ZrTiSe4 (P2/m), sheet, 2 layers by LDA (VWN) (remark: doubtful) -> density of states within about 0.2 eV of the Fermi level 0.181 states/eV per atom
MoNb2TiN4 (P-6m2, no. 187), (11-20)-oriented surface, 7.3 Å thick film by DFT-PBE -> density of states within about 0.2 eV of the Fermi level 0.697 states/eV per atom
Co2PtNi2 (R3m), (11-20) surface, 6.4 Å film by DFT-PBEsol -> density of states within about 0.2 eV of the Fermi level 1.386 states/eV per atom, spin polarisation near the Fermi level -69.47 %, largest spin moment on one atom 1.936 μB
B31 rhodium germanide, (001)-oriented surface, 6.5 Å thick film by DFT (LDA) (remark: doubtful) -> density of states within about 0.2 eV of the Fermi level 0.339 states/eV per atom
MoTaS4 (Pmmn, no. 59), 2D slab, 2-layer slab by LDA (VWN) -> density of states within about 0.2 eV of the Fermi level 0.452 states/eV per atom
TiCoNi2Si2 (Pmc21), (010) surface, 20.5 Å film by DFT (LDA) -> density of states within about 0.2 eV of the Fermi level 0.797 states/eV per atom
CuAl3 (Pm-3m) by DFT-PBE -> density of states within about 0.2 eV of the Fermi level 0.352 states/eV per atom, mean Fermi velocity 12.88 10⁵ m/s
VNbN2 (Cmc21), (110) surface, 3.9 Å film by DFT (LDA) -> density of states within about 0.2 eV of the Fermi level 0.902 states/eV per atom
Si2CGe (R3m, no. 160), (11-20)-oriented surface, 5.0 Å thick film by DFT-PBEsol (remark: doubtful) -> density of states within about 0.2 eV of the Fermi level 0.312 states/eV per atom
NiAs-type PtSb (P63/mmc), (10-10) surface, 11.0 Å film by vdW-DF-C09 -> density of states within about 0.2 eV of the Fermi level 0.473 states/eV per atom
B2 iron rhodium by DFT-PBEsol -> density of states within about 0.2 eV of the Fermi level 1.017 states/eV per atom, mean Fermi velocity 2.947 10⁵ m/s, spin polarisation near the Fermi level -78.68 %, largest spin moment on one atom 3.136 μB; vs measured: ordered moment 3.1 μB (ordered, for Fe, ferromagnetic phase, approximate)
Pb3Sr2 (P4/mbm, no. 127), (100)-oriented surface, 12.6 Å thick film by r2SCAN+D3(BJ) -> density of states within about 0.2 eV of the Fermi level 0.544 states/eV per atom